Calculated properties

HSE06 on r2SCAN+rVV10 geometries gives a free-standing (110) slab of tetragonal (P42/nmc) HfO2 with 8 cation layers (indices for (a, b, c) = (3.6, 3.6, 5.2) Å, 2 H2O(ads) per 26 Å² on each side) (remark: the same calculation in r2SCAN+rVV10 missed its lab check; the bare film is only metastable; it may have no barrier to the lower form; only metastable) a [E(slab + n H2O) − E(bare slab) − n E(H2O)]/n of -1.489 eV.
r2SCAN+rVV10 gives an unsupported 4-cation-layer (011) slab cleaved from ferroelectric o-Hf0.5Zr0.5O2 (Pca21) (c-axis polarization, alternating hafnium and zirconium planes, uptake of 1 OH⁻ per 37 Å² on the positive face and as many H⁺ on the negative face) (remark: not checked against measurements; the bare film is only metastable) a ΔE per surface charge pair added by H2O uptake, vs. the bare slab (negative if favorable) of -3.421 eV.
r2SCAN on r2SCAN+rVV10 geometries gives an unsupported 6-cation-layer (100) slab cleaved from ferroelectric o-ZrO2 (Pca21) (polarization along c, H2O adsorbed on both sides, 1 per side per 26 Å² surface cell) (remark: the same calculation in r2SCAN+rVV10 missed its lab check; the bare film is only metastable) a [E(slab + n H2O) − E(bare slab) − n E(H2O)]/n of -1.810 eV.